We ran DFT-r2SCAN on La2Pt4GaSi3 (space group P-4m2) and found that its La-site Vzz is 5.76 ×10²¹ V/m², its EFG asymmetry (La) is 0.25, its modulus of the lanthanum nuclear quadrupole coupling e²Qq/h is 28.7 MHz, its maximum lanthanum nuclear quadrupole resonance (NQR) frequency is 6.11 MHz, its Ga-site Vzz is -4.67 ×10²¹ V/m² and its EFG asymmetry (Ga) is 0.00.

When monoclinic cesium chromium trichloride (CsCrCl3) (space group C2/c) is calculated with r2SCAN+U+rVV10, the electron effective mass m* is 9.60 mₑ.

When orthorhombic VCoNi14 (space group Amm2) is calculated with DFT-r2SCAN, the magnetization M is 0.6 μB/atom.

We ran r2SCAN+U on cubic Rb4CaNp3O12 (space group Im-3m) and found that its E_f is -2.8 eV per atom.

When monoclinic KTl3In2I6 (space group C2/m) is calculated with r2SCAN+rVV10, the modulus of the indium nuclear quadrupole coupling e²Qq/h is 0.957 MHz and the maximum indium nuclear quadrupole resonance (NQR) frequency is 0.159 MHz.

We ran r2SCAN+U+rVV10 on orthorhombic molybdenum tetrabromide (MoBr4) (space group Cmc21) and found that its E_hull is 104 meV/atom and its density is 4.75 g/cm^3.

We ran r2SCAN shifted to the HSE06 gap on Li3HoEr2Se6 (space group C2/m) and found that its n∞ is 2.46, its electronic part of the relative permittivity (εel) is 6.06, its refractive index at 589 nm is 2.62, its long-wavelength birefringence is 0.109, its refractive-index anisotropy at 589 nm is 0.149 and its photon energy at which the direct absorption coefficient reaches 1 μm⁻¹ is 3.60 eV.

When orthorhombic ZnNiO(AsO4) (space group Pnma) is calculated with r2SCAN+U, the average Bader volume per Zn atom is 11.2 Å^3, the average Bader volume per Ni atom is 7.6 Å^3, the average Bader volume per As atom is 7.5 Å^3 and the average Bader volume per O atom is 13.5 Å^3.

We ran DFT-r2SCAN on orthorhombic Pt3Cu3Al2 (space group Pmmm) (remark: metallic, and in good metals electrons carry most of the heat) and found that its ratio of bulk modulus to shear modulus is 2.43, its P-wave velocity VP is 4.89 km/s, its transverse speed of sound is 2.52 km/s, its mean sound velocity vm is 2.82 km/s, its θ_Debye is 354 K and its minimum lattice thermal conductivity κ_min is 0.98 W/m·K.

We ran DFT-r2SCAN on tetragonal Sr2SnGe2 (space group P4/mbm) and found that its wavelength of the reflectance dip is 400 nm and its reflectance at the local minimum of the reflection spectrum is 39 %.

When monoclinic Zr4GeTe4 (space group C2/m) is calculated with r2SCAN+rVV10, the average interband contribution to Im(ε) in the 800–2500 nm range is 12.

When tetragonal ReRh2Pt2 (space group I4/mmm) is calculated with DFT-r2SCAN, the reflectivity (450 nm) is 70 %, the reflectivity (550 nm) is 75 %, the reflectivity (633 nm) is 74 % and the reflectivity (650 nm) is 74 %.

We ran DFT-r2SCAN on β-lithium arsenate and found that its elastic modulus c44 is 36.7 GPa, its elastic modulus c55 is 43.5 GPa and its elastic modulus c66 is 40.5 GPa.

When hexagonal MgAs2O6 (space group P63/mcm) is calculated with DFT-r2SCAN, the distance between the nearest arsenic and oxygen atoms is 1.83 Å and the distance between the nearest magnesium and oxygen atoms is 2.19 Å.

We ran DFT-r2SCAN on trigonal Y3Cu2Zn (space group P-3m1) and found that its unscreened Drude plasma frequency ħω_p is 4.05 eV, its lowest of the three principal unscreened plasma energies is 3.94 eV, its lowest bulk plasmon energy is 12.23 eV, its localised surface plasmon Q factor (−ε1/ε2) for 633 nm light is 0.15, its solar energy absorption of an opaque layer is 43 % and its fraction of daylight transmitted by a 10-nm-thick film is 42 %.

We ran r2SCAN + SOC on cubic SrCaZrTiO6 (space group F-43m) and found that its VB split-off energy is 0.018 eV, its VB spin splitting is 0.00 meV, its conduction-band split-off energy is 0.040 eV and its CB spin splitting is 0.00 meV.

When tetragonal MgIr2Si (space group P4/mmm) is calculated with DFT-r2SCAN, the E_f is -0.6 eV per atom.

When hexagonal SrAg3Ga2 (space group P6/mmm) is calculated with DFT-r2SCAN (remark: metallic, and in good metals electrons carry most of the heat), the electronic thermal conductivity from the Wiedemann–Franz law at 300 K is 23 W/m·K, the ratio of bulk modulus to shear modulus is 3.14, the P-wave velocity VP is 3.61 km/s, the transverse speed of sound is 1.71 km/s, the mean sound velocity vm is 1.92 km/s, the θ_Debye is 208 K and the minimum lattice thermal conductivity κ_min is 0.52 W/m·K.

We ran DFT-r2SCAN on cubic Ba2PdHfO6 (space group Fm-3m) and found that its per-atom electron population of the occupied Ba(5p) states is 5.9, its occupied Ba 5p band center relative to the valence band maximum is -10.39 eV, its per-atom electron population of the occupied Pd(4d) states is 7.8, its occupied Pd 4d band center relative to the valence band maximum is -3.75 eV, its per-atom electron population of the occupied Hf(5d) states is 1.9 and its occupied Hf 5d band center relative to the valence band maximum is -3.15 eV.

We ran DFT-r2SCAN on trigonal SrIrIO6 (space group P312) and found that its distance between the nearest iodine and oxygen atoms is 1.95 Å, its distance between the nearest iridium and oxygen atoms is 2.02 Å and its distance between the nearest strontium and oxygen atoms is 2.52 Å.

We ran r2SCAN+rVV10 on cubic Sn3Bi (space group Fm-3m) and found that its volume-normalized absorption cross section of a small nanosphere in water (400–700 nm) is 4.9 μm²/μm³ and its volume-normalized absorption cross section of a small nanosphere in water (700–1350 nm) is 1.1 μm²/μm³.

When rhombohedral Ta3Nb4Co6 (space group R-3m) is calculated with DFT-r2SCAN, the nearest-neighbour Co–Co distance is 2.42 Å, the distance between the nearest tantalum and cobalt atoms is 2.54 Å, the nearest-neighbour Ta–Ta distance is 2.66 Å, the distance between the nearest niobium and cobalt atoms is 2.72 Å and the distance between the nearest tantalum and niobium atoms is 2.74 Å.

When trigonal Ag3Zn7Ga (space group P3m1) is calculated with DFT-r2SCAN, the nearest-neighbour Zn–Zn distance is 2.71 Å, the distance between the nearest silver and zinc atoms is 2.73 Å and the distance between the nearest silver and gallium atoms is 2.75 Å.

When orthorhombic HgZn2O3 (space group Fdd2) is calculated with DFT-HSE06, the theoretical smallest valence-to-conduction band separation at the same k-point is 0.89 eV, the bandgap calculated with spin–orbit coupling (SOC) is 0.85 eV and the theoretical minimum direct band gap with spin-orbit coupling is 0.85 eV.

We ran r2SCAN+rVV10 on rhombohedral Sn2TeBr2 (space group R-3m) and found that its occupied Te 5p band center relative to the valence band maximum is -2.43 eV, its per-atom electron population of the occupied Br(4p) states is 5.3 and its occupied Br 4p band center relative to the valence band maximum is -3.06 eV.

When hexagonal CaAu3Ga2 (space group P63/mmc) is calculated with DFT-r2SCAN, the DOS at EF with SOC is 0.29 per eV per atom.

When triclinic C15H12N4 (space group P-1) is calculated with r2SCAN+rVV10, the density is 1.39 g/cm^3.

We ran r2SCAN+rVV10 on trigonal NaSrIrCl6 (space group P-31c) and found that its E_f is -1.7 eV per atom.

We ran DFT-r2SCAN on YAu3Si2 (space group C2/m) and found that its reflectivity (450 nm) is 48 %, its reflectivity (550 nm) is 52 %, its reflectivity (633 nm) is 55 % and its reflectivity (650 nm) is 55 %.

We ran r2SCAN+rVV10 shifted to the HSE06 gap on rhombohedral Na2LiAsBr6 (space group R3) and found that its photon energy at which the direct absorption coefficient reaches 1 μm⁻¹ is 4.08 eV, its theoretical onset energy in excess of the band gap Eg is 0.07 eV, its photon energy at which the direct absorption coefficient reaches 10 μm⁻¹ is 4.08 eV, its α at 589 nm (direct transitions only) is 0.00 per μm and its theoretical maximum power conversion efficiency of a 0.5 μm thick solar cell from direct absorption is 0.0 %.

When orthorhombic La2ScRhPd2Sn3 (space group Amm2) is calculated with DFT-r2SCAN, the average interband contribution to Im(ε) in the 800–2500 nm range is 22.

As measured, Hf2S (P63/mmc) has a density of 11 g/cm³ (x-ray). When Hf2S (space group P-3m1) is calculated with DFT-r2SCAN, the shear modulus G is 66.8 GPa, the Young's modulus of elasticity is 173 GPa, the ν is 0.29, the density is 11.2 g/cm^3, the bulk modulus is 139 GPa and the universal elastic anisotropy (AU) is 1.7.